Calculated properties

Mg2Pd3As (space group C2/m, monoclinic) was studied in SOGGA11, where its average DOS within approximately ±0.4 eV of the Fermi level equals 0.385 states/eV per atom.
Within r2SCAN+SOC, LaLuScAg3 (space group I4/mmm, tetragonal) is found to have an average DOS within approximately ±0.4 eV of the Fermi level of 0.824 states/eV per atom.
CuAgHgGeSe3Te (space group P1, triclinic) was studied in LDA, where its average DOS within approximately ±0.4 eV of the Fermi level equals 0.138 states/eV per atom and its ΔH_mix relative to Ag2HgGeSe3Te (Cm) and Cu2HgGeSe3Te (Cm) equals -0.231 meV atom⁻¹.
Within r2SCAN+rVV10, ScInBiO2 (space group I4mm) is found to have an average DOS within approximately ±0.4 eV of the Fermi level of 0.186 states/eV per atom.
La2SbS (space group C2/m, monoclinic) was studied in HSE06, where its average DOS within approximately ±0.4 eV of the Fermi level equals 0.349 states/eV per atom and its maximum zone-centre vibrational frequency of the computational cell equals 192.7 cm-1.
Within HSE12s, TiVMoTe6 (space group Cm, monoclinic) is found to have an average DOS within approximately ±0.4 eV of the Fermi level of 0.365 states/eV per atom.
Within TM, PbGe2 (space group Cm, monoclinic) is found to have an average DOS within approximately ±0.4 eV of the Fermi level of 0.127 states/eV per atom.
TaCo2Al2 (space group Fmmm) was studied in r2SCAN, where its average DOS within approximately ±0.4 eV of the Fermi level equals 0.624 states/eV per atom, its spin polarization ratio near the Fermi energy equals -49.53 %, its maximum zone-centre vibrational frequency of the computational cell equals 345.1 cm-1 and its largest atomic spin magnetic moment equals 1.722 μ_B.
Within r2SCAN+SOC, Sr7CaAs4 (space group R3m, rhombohedral) (on the lattice of Sr7CaP4) is found to have an average DOS within approximately ±0.4 eV of the Fermi level of 0.474 states/eV per atom.
Hf2ZrRh6Ga3 (space group Immm) was studied in HSE06, where its average DOS within approximately ±0.4 eV of the Fermi level equals 0.221 states/eV per atom and its ΔH_mix relative to HfRh2Ga (I4/mmm) and ZrRh2Ga (I4/mmm) equals -0.108 meV atom⁻¹.
Within LDA, Sn3Ge2CPb2 (space group R3m, rhombohedral) is found to have an average DOS within approximately ±0.4 eV of the Fermi level of 0.203 states/eV per atom and a maximum zone-centre vibrational frequency of the computational cell of 601.3 cm-1.
L12 Ni3In was studied in BEEF-vdW, where its average DOS within approximately ±0.4 eV of the Fermi level equals 1.149 states/eV per atom, its spin polarization ratio near the Fermi energy equals -32.58 % and its largest atomic spin magnetic moment equals 0.256 μ_B.